DFT results

Formula	Space group	Case	Functional	Remark	Result
Cu4Al2InBS8	C2	+1% (001) biaxial strain, out-of-plane dimension fixed	DD-r2SCANH	-	computed smallest direct gap 2.657 eV
In3GaS4Te2	Cm	-	r²SCAN	-	shortest distance from Te to its first shell of neighbours 2.646 Å; longest distance from Te to its first shell of neighbours 2.782 Å
delafossite AgAlO2	R-3m	+1.5% uniaxial strain along [11-20], other dimensions held	WC	doubtful	hole mass (harmonic mean over directions) 1.240 m_e
MoMn3S4	P-43m	-	r²SCAN	doubtful	formation energy -0.81 eV/atom
Fe3Ir	P4/mmm	(001)-plane biaxial strain: +1.2%	TM	-	volume 12.5 Å³/atom
Mg2SnSiN4	I-4	-1.5% biaxial strain in the (001) plane	vdW-DF2	-	energy relative to the unstrained cell 3.303 meV/atom; mean in-plane stress, positive in tension -2.695 GPa
Cs2InBiI6	Fm-3m	+1.5% biaxial strain in the (111) plane	GGA-PBEsol	-	volume 47.9 Å³/atom
W3MoS8	Imm2	under 4 GPa	rev-vdW-DF2	-	hole mass (harmonic mean over directions) 0.597 m_e
Ga8As3Sb5	P3m1	+2.25% shear strain between [11-20] and [1-100]	r²SCAN	-	mean distance to the nearest neighbour 2.544 Å; shortest distance from Sb to its first shell of neighbours 2.601 Å; longest distance from Sb to its first shell of neighbours 2.673 Å
C6H8In2O4	P-1	-	r2SCAN+D3(BJ)	-	hole mass (harmonic mean over directions) 1.542 m_e; shear modulus (Hill average) 8.11 GPa; Young's modulus (Hill average) 21.97 GPa; Poisson's ratio (Hill average) 0.355
HfMnCoPt	Pmmm	-	WC	-	density of states within about 0.2 eV of the Fermi level 0.625 states/eV per atom; mean Fermi velocity 3.648 10⁵ m/s; spin polarisation near the Fermi level -63.55 %; largest spin moment on one atom 3.082 μB
Mo3PtS7Te	Pm	ε_[100] = +2.4%, uniaxial	DFT-LDA	doubtful: the average over energy may be far from the value at the Fermi level itself, and can even change the other way	density of states within about 0.4 eV of the Fermi level 0.171 states/eV per atom